{"compound": "wurtzite Al0.83Sc0.17N with Gd on 4.17% of the cation sites", "system": "stress-free, one quasi-random Al38Sc8Gd2N48 cell", "method": "DFT (PBEsol)", "open-circuit longitudinal sound velocity along the c axis [km s⁻¹]": 8.93}
{"compound": "pristine Ru(0001)", "system": "reaction [C5H6O2]H* + RuCp2 → [C5H6O2]Ru(C5H5)* + CpH (RuCp2 = bis(cyclopentadienyl)ruthenium) at a full inhibitor layer of acetylacetone (enol) (bound by Hacac → C5H7O2* + ½ H2; 2.5 per nm²), 10 Pa gas pressure, 1.57 nm² cell", "method": "transition-state theory on optB88-vdW//r²SCAN+rVV10", "remark": "not checked against measurements; with estimated vibrations", "log10 of the surface reaction rate constant relative to the adsorbed state, k in s⁻¹, T = 250 °C": -10.6}